1. magnesium cobalt iron boride (MgCoFe2B) (space group No. 123): r²SCAN+SOC density of states within about 0.2 eV of the Fermi energy 0.937 states/eV per atom, maximum local spin moment 2.540 Bohr magnetons, magnitude of the largest atomic orbital magnetic moment 0.104 Bohr magnetons
2. Co3Cu5 intermetallic (space group No. 123): PBEsol lattice parameter a 2.444 angstrom, unit cell dimension c 14.74 angstrom, crystal density 9.326 g/cm³, average nearest-neighbour interatomic distance 2.444 angstrom
3. BaPdCuGa intermetallic (space group No. 160): HSE06 lowest Γ-point phonon frequency excluding acoustic modes (imaginary reported as negative) 43.81 cm-1
4. C6H6N4O2 (space group No. 2), under biaxial strain of -2% in the (100) plane: rVV10 total energy per atom referenced to zero strain 0.967 meV per atom, mean in-plane stress σ_∥ (positive = tensile) -1.036 GPa
5. NbOF2 (space group No. 123): r²SCAN atomic volume 16.0 Å³/atom
6. FeRhPdGa intermetallic (space group No. 216): PET-OMat-S (machine-learned potential) ΔH_f -0.35 eV atom⁻¹
7. scandium indium selenide (ScInSe3) (space group No. 10): SevenNet-0+D3(BJ) (machine-learned potential) ΔH_f -0.86 eV atom⁻¹
8. Zn7PbSe7Te (space group P3m1): r²SCAN harmonic mean of the directional hole effective masses 0.364 mₑ
9. φ-AgIn2 (space group I4/mcm), +1% uniaxial strain along [110]: HSEsol density of states within about 0.2 eV of the Fermi energy 0.303 states/eV per atom
10. SO2Cl2 (space group No. 43), at 1 GPa: HSE06+D3 atomic volume 20.3 Å³/atom
11. CeMnNiGe2 (space group I-4m2): MS-PBEl (remark: doubtful: the average over energy may be far from the value at the Fermi level itself, and can even change the other way) density of states within about 0.2 eV of the Fermi energy 1.232 states/eV per atom, spin polarization P close to the Fermi level 55.66 %
12. Mg4SeSTe2 (space group No. 5): HSE06 computed energy band gap 3.26 eV
13. strontium aluminum arsenide (SrAl2As2) (space group No. 166): r²SCAN+rVV10 average electron effective mass 0.33 mₑ
14. hafnium scandium copper silicide (HfScCu2Si2) (space group No. 11): r²SCAN ΔH_f -0.66 eV atom⁻¹
15. GaB4As3PSb (space group P1), +1% biaxial strain in the (100) plane: r²SCAN (remark: doubtful) average electron effective mass 0.30 mₑ
16. Sr4Ir4Ga2SiGe (space group No. 107), +2.4% axial strain in the [100] direction: PBEsol atomic volume 22.8 Å³/atom